SiO₂ (amorphous, low density), one He atom, at one cell's bottleneck, in a ring of 8 Si and 8 O atoms, centred 2.31 Å from the nearest atom of the undisturbed glass, closest contact He to O 2.44 Å
functional: PBE0-D3(BJ) on r2SCAN+rVV10 geometries
remark: not checked against measurements; the glass is a bond-switching model
gas permeation barrier, taken as the maximum insertion energy along the easiest path through the glass with respect to the free gas: 0.11 eV
diffusion barrier (highest point on the lowest-barrier path through the glass, relative to the lowest-energy site): 0.17 eV